r²SCAN+rVV10 predicts that Cd1 K1 Sc1 Te3 in No. 63 has an atomic volume of 32 A^3/atom.

r2SCAN gives the (110) face of Ge3 Nd1 Rh1 in No. 107 a vacuum work function of 4.1 eV.

r2SCAN predicts that Ba1 Mg1 Si1 in No. 129 has a density of 3.71 g/cc, an E_compound − E_competing phases of -98 meV per atom, an E_coh per atom of 3.28 eV atom⁻¹ and a DOS at E_F of 0.08 per eV per atom. Measurements on it find a density of 3.81 g/cm³ (anti-PbFCl type, directly measured density).

HSE06 gives S2 Se1 Zn3 in No. 9 a lattice thermal conductivity (LTC) along the highest-LTC direction, HSE06-BTE, 300 K of 19.15 W/(m K).

r2SCAN gives Ga2 Ge1 Te1 in No. 122 a high-frequency dielectric constant ε_∞ (r2SCAN) of 13.82.

r²SCAN+rVV10 predicts that CoGa2S4 in I-4 has a net magnetization of 0.0 Bohr magnetons per atom.

r2SCAN gives Cu1 P1 Sr1 in No. 194 a net magnetization of 0.0 Bohr magnetons per atom.

PBEsol predicts that the (101) face of N1 Nd1 Ni1 Si1 in No. 129 (no spin) has a vacuum work function of 2.6 eV.

r2SCAN predicts that CrMnSb2 in P-3m1 has a bulk modulus B_0 of 67 GPa.

ensemble Monte Carlo (on r²SCAN's valleys corrected by HSE06) predicts that In2 O6 Sn1 Zn1 in No. 146 has an electron v_avg from x = 0 to 50 nm under an applied field of 300 kV/cm of 2.74 10⁷ cm/s and an electron drift velocity at 300 kV/cm of 2.82 10⁷ cm/s.

r2SCAN gives Mg1 Mn1 O6 Zr2 in No. 146 a density of 5.02 g/cc, an E_compound − E_competing phases of 50 meV per atom and an E_coh per atom of 6.51 eV atom⁻¹.

derived from displacements and Berry phases for the dielectric response (r²SCAN+U) predicts that Nb1 O4 V1 in No. 14 has a mean wavenumber of the polar vibrational modes of 162 1/cm.